We ran rev-vdW-DF2 on HfTe₂ [P3̄m1] ((0001) in-plane biaxial strain of +1%) and found that its cell volume per atom is 31.5 Å^3/atom.

We ran PBEsol on CrFeSeTe [P3m1] and found that its cell volume per atom is 17.1 Å^3/atom.